The reaction N-H* + HfCp(NMe2)3 → N-Hf(C5H5)(NMe2)2* + HNMe2 (HfCp(NMe2)3 = (cyclopentadienyl)tris(dimethylamido)hafnium) on Si(100)-(2×1), with one NH2 and one H on each dimer, and every NH2 on the same side of the row (1.18 nm² cell, gas at 10 Pa) was studied in transition-state theory on HSE06-D3(BJ)//r2SCAN+rVV10 (remark: r2SCAN+rVV10 missed its lab check on sticking probabilities), where its base-10 logarithm of the per-site net rate in s⁻¹ at 150 °C, assuming no competing reactions equals -1.9, its base-10 logarithm of the per-site net rate in s⁻¹ at 250 °C, assuming no competing reactions equals -2.5, its base-10 logarithm of the per-site net rate in s⁻¹ at 350 °C, assuming no competing reactions equals -2.9 and its base-10 logarithm of the per-site net rate in s⁻¹ at 450 °C, assuming no competing reactions equals -3.2.

The reaction Ru(tmm)(CO)3 → Ru(tmm)(CO)2* + CO (Ru(tmm)(CO)3 = tricarbonyl(trimethylenemethane)ruthenium) at a full inhibitor layer of pinacolborane (bound by HBpin + H* → BC6H12O2* + H2; 1.7 per nm²), less one molecule per cell, on a-Si3N4 with an areal density of 4.3 per nm² for NH2 and 4.3 per nm² for NH (in-plane cell area 1.16 nm², pressure of the gas 10 Pa) was studied in transition-state theory on r2SCAN+rVV10 (remark: not checked against measurements; an unconfirmed saddle; its edge-sharing tetrahedra may be unusually reactive; one patch of a glass that a learned potential made; the slab has a lower form; with estimated vibrations), where its base-10 logarithm of the per-site net rate in s⁻¹ at 150 °C, assuming no competing reactions equals -11.7, its base-10 logarithm of the per-site net rate in s⁻¹ at 250 °C, assuming no competing reactions equals -9.5 and its base-10 logarithm of the per-site net rate in s⁻¹ at 350 °C, assuming no competing reactions equals -7.9.

The reaction HfCl4 → HfCl3* + Cl* at a full inhibitor layer of butylamine (bound by BuNH2 → C4H10N* + ½ H2; 6.1 per nm²) on bare Cu(111) slab (in-plane cell area 1.48 nm², pressure of the gas 10 Pa) was studied in transition-state theory on optB88-vdW//r2SCAN+rVV10 (remark: not checked against measurements; a product has no bond to the surface, and might desorb; an inhibitor lifts off the surface, over an unknown barrier; from a constrained structure, not a true saddle; includes a rearrangement of the surface; the inhibitors move aside, over an unknown barrier; the top may be a constrained point on the way into the layer; with estimated vibrations), where its base-10 logarithm of the per-site net rate in s⁻¹ at 150 °C, assuming no competing reactions equals -8.4, its base-10 logarithm of the per-site net rate in s⁻¹ at 250 °C, assuming no competing reactions equals -6.9 and its base-10 logarithm of the per-site net rate in s⁻¹ at 350 °C, assuming no competing reactions equals -5.9.

The reaction O-[C3H9Si]* + AlMe2(OiPr) → O-AlMe(OiPr)* + [C3H9Si]Me (AlMe2(OiPr) = isopropoxodimethylaluminium) at a full inhibitor layer of (dimethylamino)trimethylsilane (bound by SiMe3(NMe2) + H* → SiC3H9* + C2H7N; 2.7 per nm²) on amorphous Al2O3 with 7.2 OH/nm² (in-plane cell area 1.11 nm², pressure of the gas 10 Pa) was studied in transition-state theory on optB88-vdW//r2SCAN+rVV10 (remark: not checked against measurements; one patch of a glass that a learned potential made; the slab has a lower form; with estimated vibrations), where its base-10 logarithm of the per-site net rate in s⁻¹ at 150 °C, assuming no competing reactions equals -6.9, its base-10 logarithm of the per-site net rate in s⁻¹ at 250 °C, assuming no competing reactions equals -6.5 and its base-10 logarithm of the per-site net rate in s⁻¹ at 350 °C, assuming no competing reactions equals -6.2.

Within transition-state theory on ωB97M-V//r2SCAN+rVV10, the reaction [C4H9S]* + HfCp(OMe)3 → OMe* + [C4H9S]Hf(C5H5)(OMe)2 (HfCp(OMe)3 = (cyclopentadienyl)trimethoxohafnium) at a full inhibitor layer of butanethiol (bound by BuSH + OH* → C4H9S* + H2O; 3.3 per nm²), less one molecule per cell, on amorphous HfO2 with 6.7 OH/nm² (in-plane cell area 1.19 nm², pressure of the gas 10 Pa) (remark: not checked against measurements; no saddle was found; one patch of a glass that a learned potential made; the products lie above the transition state; with estimated vibrations) is found to have a base-10 logarithm of the per-site net rate in s⁻¹ at 150 °C, assuming no competing reactions of -14.8, a base-10 logarithm of the per-site net rate in s⁻¹ at 250 °C, assuming no competing reactions of -8.9 and a base-10 logarithm of the per-site net rate in s⁻¹ at 350 °C, assuming no competing reactions of -6.8.

Within transition-state theory on r2SCAN+rVV10, the reaction HfCp(NMe2)3 → Hf(C5H5)(NMe2)2* + NMe2* (HfCp(NMe2)3 = (cyclopentadienyl)tris(dimethylamido)hafnium) on Mo(110) surface covered by half a monolayer of oxygen on triply coordinated sites in a (2×1) pattern (in-plane cell area 1.12 nm², pressure of the gas 10 Pa) (remark: this method missed its lab check on sticking probabilities; a higher saddle may lie on the way; crowded by its periodic images; the product can fall back, so it assumes a further step that takes 1 s) is found to have a base-10 logarithm of the per-site net rate in s⁻¹ at 150 °C, assuming no competing reactions of 4.1 and a base-10 logarithm of the per-site net rate in s⁻¹ at 250 °C, assuming no competing reactions of 4.1.

The reaction O-H* + TiBr4 → O-TiBr3* + HBr at a full inhibitor layer of (dimethylamino)trimethylsilane (bound by SiMe3(NMe2) + H* → SiC3H9* + C2H7N; 2.8 per nm²), less one molecule per cell, on amorphous SiO2 with 4.1 OH/nm² (in-plane cell area 1.45 nm², pressure of the gas 10 Pa) was studied in transition-state theory on r2SCAN+rVV10 (remark: not checked against measurements; one patch of a glass that a learned potential made; the slab has a lower form; with estimated vibrations), where its base-10 logarithm of the per-site net rate in s⁻¹ at 250 °C, assuming no competing reactions equals -2.9, its base-10 logarithm of the per-site net rate in s⁻¹ at 400 °C, assuming no competing reactions equals -2.3 and its base-10 logarithm of the per-site net rate in s⁻¹ at 550 °C, assuming no competing reactions equals -1.9.

Within transition-state theory on r2SCAN+rVV10, the reaction [C4H9S]* + TiBr4 → Br* + [C4H9S]TiBr3 at a full inhibitor layer of butanethiol (bound by BuSH → C4H9S* + ½ H2; 5.6 per nm²) on bare TiN(100) (1.78 nm² cell, gas at 10 Pa) (remark: not checked against measurements; a higher saddle may lie on the way; from a constrained structure, not a true saddle; other bonds change too; the reference layer relaxed to a lower form; the top may be a constrained point on the way into the layer; with estimated vibrations) is found to have a base-10 logarithm of the per-site net rate in s⁻¹ at 250 °C, assuming no competing reactions of -24.3, a base-10 logarithm of the per-site net rate in s⁻¹ at 400 °C, assuming no competing reactions of -19.1 and a base-10 logarithm of the per-site net rate in s⁻¹ at 550 °C, assuming no competing reactions of -15.8.

Within transition-state theory on optB88-vdW//r2SCAN+rVV10, the reaction Ru(tmm)(CO)3 → Ru(tmm)(CO)2* + CO* (Ru(tmm)(CO)3 = tricarbonyl(trimethylenemethane)ruthenium) at a full inhibitor layer of 3-hexyne (bound by hexyne → C6H9* + ½ H2; 3.0 per nm²) on bare Pt(111) slab (in-plane cell area 1.67 nm², pressure of the gas 10 Pa) (remark: not checked against measurements; a higher saddle may lie on the way; a surface atom is drawn up, over an unknown barrier; an unconfirmed saddle; the inhibitors move aside, over an unknown barrier; the product can fall back, so it assumes a further step that takes 1 s; with estimated vibrations) is found to have a base-10 logarithm of the per-site net rate in s⁻¹ at 150 °C, assuming no competing reactions of -27.2, a base-10 logarithm of the per-site net rate in s⁻¹ at 250 °C, assuming no competing reactions of -24.6 and a base-10 logarithm of the per-site net rate in s⁻¹ at 350 °C, assuming no competing reactions of -22.8.

Within transition-state theory on optB88-vdW//r2SCAN+rVV10, the reaction [C8H17S]* + Ru(tmm)(CO)3 → [C8H17S]Ru(tmm)(CO)2* + CO (Ru(tmm)(CO)3 = tricarbonyl(trimethylenemethane)ruthenium) at a full inhibitor layer of 1-octanethiol (bound by OctSH → C8H17S* + ½ H2; 5.7 per nm²), less one molecule per cell, on bare Ru(0001) slab (in-plane cell area 1.57 nm², pressure of the gas 10 Pa) (remark: not checked against measurements; from a constrained structure, not a true saddle; the reference layer relaxed to a lower form; the top may be a constrained point on the way into the layer; with estimated vibrations) is found to have a base-10 logarithm of the per-site net rate in s⁻¹ at 150 °C, assuming no competing reactions of -13.1, a base-10 logarithm of the per-site net rate in s⁻¹ at 250 °C, assuming no competing reactions of -10.9 and a base-10 logarithm of the per-site net rate in s⁻¹ at 350 °C, assuming no competing reactions of -9.4.

The reaction HfCp2Cl2 → Hf(C5H5)2Cl* + Cl* (HfCp2Cl2 = dichlorobis(cyclopentadienyl)hafnium) at a full inhibitor layer of butanethiol (bound by BuSH → C4H9S* + ½ H2; 6.1 per nm²), less one molecule per cell, on bare W(110) slab (in-plane cell area 1.48 nm², pressure of the gas 10 Pa) was studied in transition-state theory on r2SCAN+rVV10 (remark: not checked against measurements; a product has no bond to the surface, and might desorb; from a constrained structure, not a true saddle; its electronic state is in doubt; the product can fall back, so it assumes a further step that takes 1 s; the reference layer relaxed to a lower form; with estimated vibrations), where its base-10 logarithm of the per-site net rate in s⁻¹ at 150 °C, assuming no competing reactions equals -20.5, its base-10 logarithm of the per-site net rate in s⁻¹ at 250 °C, assuming no competing reactions equals -19.5 and its base-10 logarithm of the per-site net rate in s⁻¹ at 350 °C, assuming no competing reactions equals -18.7.

Within transition-state theory on HSE06-D3(BJ)//r2SCAN+rVV10, the reaction O-H* + Ru(EtCp)2 → O-Ru(EtCp)* + EtCpH (Ru(EtCp)2 = bis(ethylcyclopentadienyl)ruthenium) at a full inhibitor layer of butylphosphonic acid (bound by BuPO3H2 → PC4H10O3* + H*; 2.8 per nm²) on wurtzite-type CoO(0001) surface with a bridging OH coverage of 5.7 nm⁻² (model of the native oxide of Co) (in-plane cell area 1.40 nm², pressure of the gas 10 Pa) (remark: not checked against measurements; an unconfirmed saddle; other bonds change too; the separated products may be too high; with estimated vibrations) is found to have a base-10 logarithm of the per-site net rate in s⁻¹ at 150 °C, assuming no competing reactions of -43.2, a base-10 logarithm of the per-site net rate in s⁻¹ at 250 °C, assuming no competing reactions of -35.1 and a base-10 logarithm of the per-site net rate in s⁻¹ at 350 °C, assuming no competing reactions of -29.7.